First-principles data

In$_3$GaAs$_3$P (Amm2) / GGA-PBEsol / average volume per atom 26.1 Å^3/atom
K$_4$CdP$_2$ (R$\bar{3}$m), using the K$_4$ZnP$_2$ cell parameters / HSE06@PBE / theoretical E$_g$^dir 1.668 eV